YCoIn<sub>2</sub> (P2/m, No. 10), double counting: fixed, bands: r2scan, kelvin: 600 | r2SCAN+DMFT at 600 K with a fixed double counting, paramagnetic | calculated paramagnetic-phase band gap from dynamical mean-field theory: 0.0 eV | largest single-axis instantaneous local moment from dynamical mean-field theory: 1.57 μB
Ni<sub>11</sub>Ir (P-62m, No. 189), double counting: fixed, bands: r2scan, kelvin: 600 | r2SCAN+DMFT at 600 K with a fixed double counting, paramagnetic | calculated paramagnetic-phase band gap from dynamical mean-field theory: 0.0 eV | largest long-lived local moment along one axis in paramagnetic DMFT: 0.31 μB | largest single-axis instantaneous local moment from dynamical mean-field theory: 1.04 μB
Fe<sub>2</sub>OsAl (Imma, No. 74), double counting: fixed, kelvin: 600 | r2SCAN+DMFT at 600 K with a fixed double counting, paramagnetic | calculated paramagnetic-phase band gap from dynamical mean-field theory: 0.0 eV
NdFeC<sub>2</sub> (Cc, No. 9), double counting: fixed, kelvin: 600 | PBEsol+DMFT at 600 K with a fixed double counting, paramagnetic (remark: 4f levels left out; 4f moments left out) | calculated paramagnetic-phase band gap from dynamical mean-field theory: 0.0 eV | DMFT mass enhancement: 2.10 | coefficient of the T-linear electronic heat capacity per formula unit in DMFT: 10.9 mJ/(mol K²) | largest long-lived local moment along one axis in paramagnetic DMFT: 0.80 μB | largest single-axis instantaneous local moment from dynamical mean-field theory: 1.92 μB
Fe<sub>5</sub>Ni<sub>5</sub>Si<sub>6</sub> (Amm2, No. 38), double counting: fixed, bands: r2scan, kelvin: 600 | r2SCAN+DMFT at 600 K with a fixed double counting, paramagnetic | calculated paramagnetic-phase band gap from dynamical mean-field theory: 0.0 eV | largest long-lived local moment along one axis in paramagnetic DMFT: 0.95 μB | largest single-axis instantaneous local moment from dynamical mean-field theory: 1.92 μB
CoRhIn<sub>2</sub> (Fm-3m, No. 225), double counting: fixed, bands: r2scan, kelvin: 600 | r2SCAN+DMFT at 600 K with a fixed double counting, paramagnetic | calculated paramagnetic-phase band gap from dynamical mean-field theory: 0.0 eV | largest long-lived local moment along one axis in paramagnetic DMFT: 0.59 μB | largest single-axis instantaneous local moment from dynamical mean-field theory: 1.48 μB
Co3GaGe3 (P-1), double counting: fixed, bands: r2scan, kelvin: 600 | r2SCAN+DMFT at 600 K with a fixed double counting, paramagnetic | calculated paramagnetic-phase band gap from dynamical mean-field theory: 0.0 eV | DMFT mass enhancement: 1.31 | coefficient of the T-linear electronic heat capacity per formula unit in DMFT: 2.7 mJ/(mol K²) | largest long-lived local moment along one axis in paramagnetic DMFT: 0.05 μB | largest single-axis instantaneous local moment from dynamical mean-field theory: 1.38 μB
Co<sub>2</sub>SnGe (P2<sub>1</sub>/c, No. 14) | PBEsol+DMFT at 600 K with a fixed double counting, paramagnetic | calculated paramagnetic-phase band gap from dynamical mean-field theory: 0.0 eV | DMFT mass enhancement: 1.39 | coefficient of the T-linear electronic heat capacity per formula unit in DMFT: 9.3 mJ/(mol K²) | largest single-axis instantaneous local moment from dynamical mean-field theory: 1.38 μB | largest long-lived local moment along one axis in paramagnetic DMFT: 0.20 μB
Ti<sub>7</sub>Mn<sub>8</sub>Ga (Pm-3m, No. 221), double counting: fixed, bands: r2scan, kelvin: 600 | r2SCAN+DMFT at 600 K with a fixed double counting, paramagnetic | calculated paramagnetic-phase band gap from dynamical mean-field theory: 0.0 eV | largest long-lived local moment along one axis in paramagnetic DMFT: 0.53 μB | largest single-axis instantaneous local moment from dynamical mean-field theory: 1.93 μB
La<sub>4</sub>Mn<sub>3</sub>AlSi<sub>4</sub>B<sub>12</sub> (C222, No. 21), double counting: fixed, kelvin: 600 | r2SCAN+DMFT at 600 K with a fixed double counting, paramagnetic | calculated paramagnetic-phase band gap from dynamical mean-field theory: 0.0 eV | largest long-lived local moment along one axis in paramagnetic DMFT: 2.62 μB | largest single-axis instantaneous local moment from dynamical mean-field theory: 3.01 μB
V<sub>2</sub>Mn<sub>2</sub>C<sub>3</sub> (R-3m, No. 166), double counting: fixed, bands: r2scan, kelvin: 600 | r2SCAN+DMFT at 600 K with a fixed double counting, paramagnetic | calculated paramagnetic-phase band gap from dynamical mean-field theory: 0.0 eV | largest long-lived local moment along one axis in paramagnetic DMFT: 0.68 μB | largest single-axis instantaneous local moment from dynamical mean-field theory: 2.05 μB
Ge2VN4 (P63/mmc), double counting: fixed, bands: pbesol, kelvin: 600 | PBEsol+DMFT at 600 K with a fixed double counting, paramagnetic | calculated paramagnetic-phase band gap from dynamical mean-field theory: 0.0 eV | DMFT mass enhancement: 2.04 | coefficient of the T-linear electronic heat capacity per formula unit in DMFT: 25.3 mJ/(mol K²) | largest long-lived local moment along one axis in paramagnetic DMFT: 0.62 μB | largest single-axis instantaneous local moment from dynamical mean-field theory: 1.72 μB